Calculated properties

r2SCAN+rVV10 gives fcc copper(110) with a hexagonal niobium diboride (101̄1) overlayer, lattice match 4 a work of separation per unit area of 2.83 J/m2, a smallest cross-interface atomic separation of 2.03 Å and a Φ(NbB₂) − Φ(Cu) of -0.132 eV.
r2SCAN+rVV10 gives P6222 NbGe2(0001) on P63/mmc MoS2(0001) (remark: this method failed a lab check: work of separation) a work of separation per unit area of 0.690 J/m2.
r2SCAN+rVV10 predicts that cubic cobalt(II) oxide (100) with a cubic ruthenium aluminide (100) overlayer (remark: this method failed a lab check: work of separation) has a work of separation per unit area of 3.74 J/m2.
r2SCAN+rVV10 predicts that cubic barium stannate (110) with a tetragonal copper gallium telluride (110) overlayer has a work of separation per unit area of 1.16 J/m2, a smallest cross-interface atomic separation of 1.88 Å and an interfacial dipole energy of 0.299 eV.
r2SCAN+rVV10 gives P63mc CdSe(10-10) on P2/c YTaO4(11-1), fit 2 a work of separation per unit area of 0.503 J/m2, a smallest cross-interface atomic separation of 2.26 Å and an interfacial dipole energy of 0.227 eV.
r2SCAN+rVV10 predicts that rhodium(001) deposited on scheelite-structured calcium molybdate (001) (remark: this method failed a lab check: a work of adhesion's change between two substrates) has an interface separation energy of 1.15 J/m2, a min(W_sep, 2γ_metal) of 1.15 J/m2 and a Young contact angle θ_Y of 129 °.
r2SCAN+rVV10 gives tetragonal Sr₄P₂O(001) with a cubic gallium phosphide (100) overlayer a work of separation per unit area of 1.18 J/m2, a smallest cross-interface atomic separation of 2.33 Å and an interfacial dipole energy of 1.73 eV.
r2SCAN+rVV10 predicts that orthorhombic nickel monosilicide (001) with a fcc nickel(100) overlayer, lattice match 2 has a work of separation per unit area of 4.36 J/m2, a smallest cross-interface atomic separation of 2.17 Å and a Φ(Ni) − Φ(NiSi) of 0.570 eV.